First-principles data

[DFT-PBE] ReV2NbZr2 (space group C2/m, monoclinic), (010) biaxial strain, ε = +1.5%: density of states within about 0.2 eV of the Fermi level = 1.140 states/eV per atom, energy relative to the unstrained cell = 5.451 meV/atom, mean in-plane stress, positive in tension = 3.086 GPa
[PBE+D3] selenium (Se) (space group Pbam, orthorhombic): density of states within about 0.2 eV of the Fermi level = 0.508 states/eV per atom, energy relative to the P3221 structure = 126.0 meV/atom
[WC] SnTaS2Se2, 2D form: density of states within about 0.2 eV of the Fermi level = 0.410 states/eV per atom
[DFT-r2SCAN] Sn2In2Pd3Co3 (space group Pmm2, orthorhombic): density of states within about 0.2 eV of the Fermi level = 0.558 states/eV per atom, spin polarisation near the Fermi level = -29.58 %, largest spin moment on one atom = 1.696 μB
[BLYP] PdPt3Ir2Si3 (space group Amm2, orthorhombic), lattice fixed to that of Co2Pt3PdSi3: density of states within about 0.2 eV of the Fermi level = 0.511 states/eV per atom
[PW91] MoAg (space group R-3m): density of states within about 0.2 eV of the Fermi level = 0.783 states/eV per atom, mean Fermi velocity = 5.840 10⁵ m/s
[DFT-PBE] GaTi6BSb (space group P-6, hexagonal), pressure: 16 GPa: density of states within about 0.2 eV of the Fermi level = 0.616 states/eV per atom
[DFT-r2SCAN] Si7C (space group Cm, monoclinic): density of states within about 0.2 eV of the Fermi level = 0.067 states/eV per atom
[DFT (LDA)] PbK2ClF6 (space group Fm-3m, cubic): density of states within about 0.2 eV of the Fermi level = 0.827 states/eV per atom
[DFT-PBE] Ge3C (space group P63mc): density of states within about 0.2 eV of the Fermi level = 0.177 states/eV per atom, shear modulus (Hill average) = 46.80 GPa, Young's modulus (Hill average) = 118.2 GPa, elastic constant C11 = 129.0 GPa, elastic constant C12 = 56.80 GPa, elastic constant C13 = 44.64 GPa
[MS2] In2Cu (space group Amm2, orthorhombic), pressure: 2 GPa: density of states within about 0.2 eV of the Fermi level = 0.384 states/eV per atom
[DFT (LDA)] InLi2Sb (space group P4/mmm, tetragonal), (001) biaxial strain, ε = +0.8%: density of states within about 0.2 eV of the Fermi level = 0.294 states/eV per atom, mean Fermi velocity = 9.887 10⁵ m/s
[MS2] ThCr2Si2-type Pd2SrSb2 (space group I4/mmm, tetragonal): density of states within about 0.2 eV of the Fermi level = 0.362 states/eV per atom
[DFT-PBEsol] MoW (space group Cmmm, orthorhombic): density of states within about 0.2 eV of the Fermi level = 0.536 states/eV per atom, mean Fermi velocity = 7.745 10⁵ m/s
[DFT-PBEsol] CoCu3 (space group Cmmm), +1% uniaxial strain along [100]: density of states within about 0.2 eV of the Fermi level = 0.689 states/eV per atom, mean Fermi velocity = 3.392 10⁵ m/s, spin polarisation near the Fermi level = -49.82 %, largest spin moment on one atom = 1.348 μB, energy relative to the unstrained cell = 0.479 meV/atom, uniaxial stress, positive in tension = 1.792 GPa
[PBE+SOC] IrPt3Al4 (space group Pm): density of states within about 0.2 eV of the Fermi level = 0.342 states/eV per atom
[DFT-r2SCAN] Gd2SeP (space group R-3m, rhombohedral), (0001) biaxial strain, ε = +0.5% (remark: doubtful): density of states within about 0.2 eV of the Fermi level = 0.361 states/eV per atom
[DFT-PBEsol] BiTiPb2O6 (space group Fm-3m, cubic): density of states within about 0.2 eV of the Fermi level = 0.204 states/eV per atom
[WC] NiAl5 (space group C2/m): density of states within about 0.2 eV of the Fermi level = 0.383 states/eV per atom
[DFT-PBEsol] SbPbPCl, 2D form (remark: doubtful): density of states within about 0.2 eV of the Fermi level = 0.312 states/eV per atom
[rev-vdW-DF2] Ge2VSbTe5 (space group P3m1): density of states within about 0.2 eV of the Fermi level = 0.445 states/eV per atom, spin polarisation near the Fermi level = 90.53 %, largest spin moment on one atom = 2.106 μB
[DFT-PBEsol] theta-tantalum nitride (space group P-6m2, hexagonal), (0001) biaxial strain, ε = +1%: density of states within about 0.2 eV of the Fermi level = 0.037 states/eV per atom, energy relative to the unstrained cell = 5.263 meV/atom, mean in-plane stress, positive in tension = 7.965 GPa
[revTPSS] TaNb2B2 (space group P4/mbm), +4.5% biaxial strain in the (001) plane: density of states within about 0.2 eV of the Fermi level = 0.346 states/eV per atom
[BLYP] VTiO4 (space group Cmmm, orthorhombic), lattice fixed to that of HfVO4: density of states within about 0.2 eV of the Fermi level = 0.631 states/eV per atom, spin polarisation near the Fermi level = 100 %, largest spin moment on one atom = 1.067 μB